Computed values

Task: estimate the DFT-r2SCAN result for the Ti(Zn) defect in zincblende zinc monoselenide in F-43m, no. 216 (q = +2) (remark: such values missed their lab check, which had only other elements).
Answer: initial-state Se 3d binding-energy shift from the perfect crystal (mean over 4 atoms 2.4 Å from the defect's centre) 1.09 eV and initial-state Zn 2p binding-energy shift from the perfect crystal (mean over 11 atoms 4.1 Å from the defect's centre) 0.76 eV

Task: estimate the PBEsol ΔSCF on r2SCAN+rVV10 geometries result for an N atom (bonded to 2 C and Si, and to Si of the surface) of intact adsorbed SiMe2(NMe2)2 on clean Si0.5Ge0.5(100)-p(2×2) with buckled dimers (at a coverage of 0.82/nm²) (remark: its lab check passed, but had no case like this; one random arrangement of the alloy; at best metastable, as a reacted form is lower).
Answer: core-level N 1s binding energy (from the vacuum level of the adsorbate-free surface, calibrated to one measured line) 405.14 eV

Task: estimate the r2SCAN ΔSCF result for an O atom (bonded to 4 Hf at 2.09 to 2.48 Å; 2.5 Å from the defect's centre; 4.2 Å into the monoclinic HfO2(010) from the electrode's outer plane) at an O vacancy (4.4 Å into the monoclinic HfO2(010) from the electrode's outer plane) in a stack of monoclinic HfO2(010) between TiN(001) electrodes (remark: atoms' shifts narrowly missed their lab check; one small model of the interface; the stack has a lower, rebuilt form; the shift's zero is unsure by a few tenths of an eV).
Answer: core-level O 1s binding-energy shift (relative to the mean line 3 to 5.5 Å from the metal in the monoclinic HfO2(010) without the defect) 0.29 eV

Task: estimate the r2SCAN+rVV10//rev-vdW-DF2 result for the reaction SiH3CH3* → CH3* + SiH3* on Ni-terminated δ-Ni2Si(100) (axes b < a < c) precovered with 2.9 CH2CHCH2 per nm² (cell cross-section 1.05 nm^2) (remark: the same calculation in rev-vdW-DF2 missed its lab check on clean surfaces' barriers; the barrier may be too high, as the path starts above the reactants' lowest state; the layer rearranges into a higher form than its reference, and a lower one may exist; an earlier saddle may be higher; the clean surface's value is doubtful).
Answer: energy of the transition state less that on the clean surface, both relative to the gas 1.06 eV

Task: estimate the DFT-r2SCAN result for Ru at the Σ5 (310)[001] symmetric tilt grain boundary in bcc W (1.26 solute atoms per nm²) (remark: this method missed its lab check).
Answer: segregation energy from its most stable site in bulk W (negative if bound) (most stable site) -1.04 eV

Q: What does DFT-PBEsol give for a lone Zn ad-atom on Pd(100) (remark: the same calculation in r2SCAN+rVV10 missed its lab check on barriers)?
A: The hopping diffusion barrier in the easiest direction is 0.780 eV and the barrier for exchange with a surface atom is 0.980 eV.

Task: estimate the DFT-r2SCAN result for a Zn atom (neighbours O at 1.94, 2.00 and 2.01 Å; H at 1.73 Å; nearest metal Zn at 2.99 Å; 1.73 Å from the defect) at an O vacancy holding two H (charge 0; as two H on metals; the missing O was bonded to 4 Zn; nearest metals Zn at 1.9 Å, Zn at 1.9 Å, Zn at 1.9 Å, Zn at 2.2 Å and Ga at 3.5 Å) in amorphous indium gallium zinc oxide with an atomic ratio of In:Ga:Zn = 5:1:6 (remark: such values missed their lab check; a learned potential made the glass).
Answer: quadrupole coupling C_Q of ⁶⁷Zn -13.0 MHz and field-gradient asymmetry η 0.35

Task: estimate the TASK result for a Si vacancy with added 2 H near the interface of nitrided SiO2 on 4H-SiC(11-20) (2.2 Å into the 4H-SiC from interface 1) (remark: one site in one model; a metastable level in HSE06; the defect moves or rebonds away from this site; includes a wider rearrangement of the stack; the same calculation in HSE06 missed its lab check).
Answer: transition level above valence band of 4H-SiC (+2/+1) 0.22 eV

Q: What does r2SCAN+rVV10//rev-vdW-DF2 give for the reaction Pt(CH2)(CH3)(cod)* → Pt(CH3)(cod)* + CH2* on Pt(111) (cod: 1,5-cyclooctadiene) (remark: this method puts whole depositions too far uphill; an adsorbate's ring lies on the surface, and has nearly left its metal)?
A: The reaction energy (each species adsorbed separately) is -0.30 eV.

Q: What does ωB97M-V//ωB97X-D3(BJ) give for the gas-phase dissociation Ti(NCO)(NMe2)3⁻ → Ti(NMe2)3 + NCO⁻ (remark: not checked against measurements)?
A: The dissociation energy at 0 K is 2.34 eV.

Q: What does DFT-r2SCAN give for a recoiling N atom in Si2N2O (sinoite structure, axes c < b < a, bonded to 3 Si, 200-atom cell at 0 K, kicked along [0.71 -0.33 1], 32° from pointing at a bonded neighbour, on a line that passes 0.9 Å from the Si atom 1.4 Å ahead, one trajectory after a recoil of 29.7 eV) (remark: not checked against measurements)?
A: The potential energy over the perfect crystal's (at the trajectory's highest frame) is 21.98 eV.

Q: What does DFT-r2SCAN give for the Sb(Ta) defect in cubic tantalum(IV) carbide in Fm-3m, no. 225 (remark: not checked against measurements)?
A: The solution energy (against bulk Sb and bulk Ta) is 6.47 eV.

Task: estimate the DFT-HSE06 result for the Al(Y) defect in cubic yttrium(III) oxide (6-fold O-coordinated Y site, mean distance 2.28 Å, total magnetic moment 1 μB for q = +1 and 0 μB for q = 0).
Answer: mass-weighted displacement ΔQ between the charge states (+1/0) 2.53 amu^½ Å and largest displacement of an atom between the charge states (+1/0) 0.15 Å

Task: estimate the DFT-r2SCAN result for B substituting for Si at the metastable form of the coincidence interface of Si-terminated NiSi2(111) with N-terminated TiN(111) (solute coverage 1 atom per 0.88 nm², 7:12 coincidence cell, 10.9° rotation, TiN strained -2.8% and -2.8%) (remark: this method missed its lab check; an idealized interface, with no sites tried inside the TiN; the clean interface may be only metastable; the fracture surfaces are metastable; the conductor would break within itself first).
Answer: Rice-Wang change in the work of separation per solute atom (negative if embrittling) (solute on the NiSi2 fracture surface) 0.88 eV and change in the work of separation per area (solute on the NiSi2 fracture surface) 0.16 J/m²

Q: What does LAK on r2SCAN geometries give for an In atom (bonded to 6 O; 3.59 Å from the defect) at an O vacancy holding one H (charge -1; as H on metal; the missing O was bonded to 4 In; nearest metals In at 1.9 Å, In at 2.2 Å, In at 2.4 Å, In at 2.4 Å and In at 3.4 Å) in In2O3 in the amorphous phase (remark: such values missed their lab check, which had only other elements; a learned potential made the glass; it may ionize in a larger cell; metals trap two of the electrons, and in HSE06 such forms are almost never as stable as charge +1; includes a lasting rearrangement of the glass)?
A: The quadrupole coupling C_Q of ¹¹⁵In is 114 MHz.

Q: What does DFT-HSE06 give for a Be(Ga)-C(O) pair in monoclinic gallia (charge 0, spin 1/2, on the Ga site with 4 O at a mean 1.84 Å and the O site with 3 Ga at a mean 1.87 Å, about C1 symmetry, nucleus: Ga with 4 O at 1.83 to 1.87 Å, 4.75 Å from the atom with the most spin) (remark: this charge is never the stable one)?
A: The quadrupole coupling eQVzz/h of ⁶⁹Ga is 19.6 MHz, the field-gradient asymmetry η is 0.18, the net spin on the atom (in its Voronoi cell) is 0.002 electrons, the net s spin on the atom (in its PAW sphere) is 0.001 electrons, the net p spin on the atom (in its PAW sphere) is 0.002 electrons and the net d spin on the atom (in its PAW sphere) is 0.001 electrons.

Task: estimate the DFT-r2SCAN result for Hf at the coincidence interface of Cu(111) with N-terminated WC-type TaN(0001) (substituting on the most compressed Cu site, one solute atom per 0.66 nm², matched at 4:3 surface cells, rotated by 30°, TaN strained by -0.6% and -0.6%) (remark: not checked against measurements; an idealized interface, with no sites tried inside the TaN; may depend strongly on the coverage; the two sides sheared, so it depends on the coverage).
Answer: segregation energy from a substitutional site in bulk Cu (negative if bound) -0.12 eV

Task: estimate the HSE06 ΔSCF on r2SCAN+rVV10 geometries result for a C atom (in C2H2; bonded to H and C, and to Cl of the surface) of reacted C2H2 (turned into C2H2Cl (with Cl from the slab, on Si)) on Cl-terminated Si(100)-(2×1) (one Cl per dimer atom) (at a coverage of 0.85/nm²) (remark: other products may be lower; less sure, as electrons probably drifted into a level that the hole pulls down).
Answer: core-level C 1s binding energy (from the vacuum level of the adsorbate-free surface, calibrated to one measured line) 290.88 eV

Q: What does ωB97M-V/SMD//B3LYP-D4 give for the third transition state in the aqueous cleavage of the Si-H bond of Si-H at a corner of a ten-atom cage cut from silicon and capped with H, as on a (111) face (a cluster model of silicon) by OH⁻ with N(CH3)4⁺ (3 further explicit waters, etchant at 1 mol/L, its parts already together, associative path; at this point: H transfer)?
A: The intrinsic atomic orbital charge on the central Si is 0.56 e and the intrinsic atomic orbital charge on the leaving H is -0.44 e.

Task: estimate the DFT-HSE06 result for C on Ge's site next to a vacancy of Ge in diamond-cubic Ge in Fd-3m (at the measured lattice, charge -2, spin 1, about Cs symmetry, nucleus: Ge with 4 Ge at 2.46 to 2.52 Å, 4.87 Å from the atom with the most spin, mean of 2 alike).
Answer: net spin on the atom (in its Voronoi cell) 0.073 electrons, net s spin on the atom (in its PAW sphere) 0.008 electrons, net p spin on the atom (in its PAW sphere) 0.034 electrons and net d spin on the atom (in its PAW sphere) 0.002 electrons

Task: estimate the r2SCAN+rVV10 result for Dy-substituted GaN in the zinc blende structure, with a Dy cation site fraction of 4.17% (unstressed, disorder represented by a single Ga46Dy2N48 quasirandom cell).
Answer: effective coordination number of Ga 4.0, mean bond length of Ga 1.948 Å, effective coordination number of Dy 4.0, mean bond length of Dy 2.191 Å, effective coordination number of N 3.9 and mean bond length of N 1.952 Å

Q: What does r2SCAN ΔSCF on r2SCAN+rVV10 geometries give for a surface Zn atom (bonded to 3 O, and to S of the adsorbate; 0.2 Å above the adsorbate-free surface's top heavy atom) beside reacted EtSH (split into C2H5S (on Zn) and H (on O)) on clean wz-ZnO(10-10) surface (at a coverage of 0.75/nm²) (remark: its lab check passed, but had no case like this; other products may be lower)?
A: The core-level Zn 2p3/2 binding-energy shift (relative to the substrate's own line) is -0.10 eV, the initial-state part of the Zn 2p3/2 shift (relative to the substrate's own line) is 0.09 eV and the final-state (screening) part of the Zn 2p3/2 shift (relative to the substrate's own line) is -0.19 eV.

Q: What does r2SCAN+rVV10 give for the band of the symmetric N-H stretch of weakly hydrogen-bonded NH2 bonded to Ga (4 modes per cell) at the reacting site before the step N-H* + HfCl4 → N-HfCl3* + HCl on GaN(10-10) passivated with one NH2 group on every outermost Ga and one H atom on every outermost N (supercell cross-section 1.0 nm²)?
A: The harmonic wavenumber (intensity-weighted mean) is 3392 cm-1 and the harmonic wavenumber with D in place of H is 2457 cm-1.

Task: estimate the PBEsol at r2SCAN's lattice result for the Be(Al) defect in wurtzite aluminium nitride (trigonal C_3v center, charge q = 0).
Answer: mean distance from Be to 3 N neighbours (for the defect's Be) 1.728 Å

Q: What does BEEF-vdW on rev-vdW-DF2 geometries give for an ordered monolayer of the silanetriol C11H27NO3Si (O-H* + R-Si(OH)3 → O-Si(OH)2R* + H2O, R = 11-aminoundecyl) on β-Si3N4(0001) with 6.0 OH and 6.0 NH per nm² (2 molecules per nm², 1 per cell) (remark: this kind of calculation missed its lab check; such changes were mostly too negative; the silanes aren't cross-linked)?
A: The change in work function on coating (the step in the vacuum level, with no band bending) is -1.33 eV.

Task: estimate the r2SCAN on HSE06 geometries result for a Mg(Hf)-Cu(i) pair in monoclinic hafnium dioxide in P21/c, no. 14 (charge +2, spin 1/2, about C1 symmetry, nucleus: Cu with 4 O at 1.81 to 1.84 Å, 1 Mg at 2.49 Å and 1 Hf at 2.65 Å, part of the defect, 3.57 Å from the atom with the most spin) (remark: not checked against measurements).
Answer: quadrupole coupling eQVzz/h of ⁶³Cu 58.8 MHz

Task: estimate the DD-RSH-CAM result for vanadium incorporated on the C sublattice in orthorhombic silicon carbodiimide nitride in Aea2, no. 41 (remark: less sure for a partly filled d or f shell; the carriers may be the host's own; a charge may not be stable; this method missed its lab check).
Answer: transition level above valence band (-2/-4) 6.61 eV and transition level below conduction band (-2/-4) 0.84 eV

Task: estimate the r2SCAN with a full core hole result for an O atom (neighbours Zn at 1.94 Å (which has 5 O), Zn at 2.01 Å (4 O), In at 2.21 Å (6 O), In at 2.21 Å (5 O); 3.73 Å from the defect) at an O vacancy (charge 0; the missing O was bonded to 1 Ga and 3 Zn; nearest metals Ga at 1.6 Å, Zn at 1.7 Å, Zn at 1.9 Å, Zn at 2.4 Å and Zn at 3.4 Å) in amorphous In-Ga-Zn oxide (In:Ga:Zn = 2:1:3) (1 eV broadening, energy scale calibrated to ZnO's measured peak) (remark: such values missed their lab check; a learned potential made the glass).
Answer: onset of the O K-edge absorption (where the cross-section reaches 0.25 Mb) 531.68 eV, centroid of the O K-edge absorption (over 528 to 548 eV) 538.32 eV, peak energy of the O K-edge absorption (1st of 3 peaks) 533.5 eV, peak energy of the O K-edge absorption (2nd of 3 peaks) 537.9 eV and peak energy of the O K-edge absorption (3rd of 3 peaks) 544.6 eV

Task: estimate the RPBE at r2SCAN's lattice result for Ti on Hf's site next to interstitial H in HfZrO4 in Pc (polar orthorhombic phase, Hf and Zr in alternate (001) planes, charge 0, C1 symmetry).
Answer: bond length H-O (at the defect) 0.978 Å and distance H···O (to the nearest acceptor that the defect's H faces) 2.073 Å

Q: What does G0W0@ωB97X-D3(BJ)//ωB97X-D3(BJ) give for gaseous CdBr (name: cadmium monobromide) (remark: not checked against measurements)?
A: The binding energy of occupied level 1 (counted from the highest, with levels of like energy grouped) is 8.4 eV, the binding energy of occupied level 2 (counted from the highest, with levels of like energy grouped) is 10.1 eV, the binding energy of occupied level 3 (counted from the highest, with levels of like energy grouped) is 11.1 eV, the binding energy of occupied level 4 (counted from the highest, with levels of like energy grouped) is 11.8 eV, the binding energy of occupied level 5 (counted from the highest, with levels of like energy grouped) is 18.7 eV and the binding energy of occupied level 6 (counted from the highest, with levels of like energy grouped) is 18.9 eV.

Q: What does LAK with a full core hole on r2SCAN geometries give for an O atom (of a hydroxyl; neighbours Ga at 1.94 Å (which has 4 O), Zn at 2.08 Å (4 O), Zn at 2.11 Å (4 O); H at 0.986 Å; 0.99 Å from the defect) at interstitial H (charge +1; as a hydroxyl; nearest metals Zn at 2.5 Å, Ga at 2.5 Å, Zn at 2.5 Å, Ga at 2.7 Å and Zn at 3.0 Å) in InGaZnO4 in a low-density amorphous state at 5.53 g/cm³ (broadening = 1 eV, energy calibrated to expt. ZnO peak) (remark: not checked against measurements; a learned potential made the glass)?
A: The peak cross-section of the O K-edge absorption (the only peak) is 1.55 Mb.

Q: What does DFT-HSE06 give for V_Ga near the interface of SiO2 on the polar faces of GaN (5.9 Å into the GaN from interface 1 (Ga-face (0001) GaN against SiO2), site bonded to 4 N) (remark: one site in one model; a metastable level; a broken-symmetry spin state; this method missed its lab check)?
A: The vertical level above valence band of GaN (charge +1 to 0) is 1.11 eV, the relaxation energy after the vertical transition (charge +1 to 0) is 0.38 eV, the vertical level above valence band of GaN (charge 0 to +1) is 0.25 eV, the relaxation energy after the vertical transition (charge 0 to +1) is 0.48 eV and the mass-weighted displacement ΔQ between the charge states (+1/0) is 2.0 amu^½ Å.